amorphous-phase Nb$_2$O$_5$, one H2 molecule, at one cell's lowest site, centred 2.59 Å from the nearest atom of the undisturbed glass, closest contact H to O 2.38 Å
functional: r2SCAN on r2SCAN+rVV10 geometries
remark: not checked against measurements; a learned potential made the glass
ΔE$_{sol}$ (free gas → dissolved state, negative if exothermic): 0.06 eV

Ag_i in amorphous TiN, relaxed from the largest voids, mean over sites
functional: PBEsol on r2SCAN geometries
remark: not checked against measurements; a learned potential made the glass; the glass settled further at some sites
dissolution energy relative to bulk Ag: 1.67 eV